DFT results

Within r2SCAN+rVV10, an O atom (in C7H9MgO3; bonded to 2 O) of the adsorbed product of the step O-Mg(EtCp)* + O3 → O-Mg(EtCpO3)* (earlier: Mg(EtCp)2 binds at O-H and loses EtCp as EtCpH) on α-cristobalite SiO₂(101) surface with 4.9 single silanol groups per nm² (adsorption density 0.61 nm⁻²) (remark: the product may have lower forms) is found to have a smallest bonded O–O distance of 1.44 angstrom, a largest bond length d(O–O) of 1.45 angstrom and a z coordinate relative to the highest non-hydrogen atom of the slab without adsorbate of 4.0 angstrom.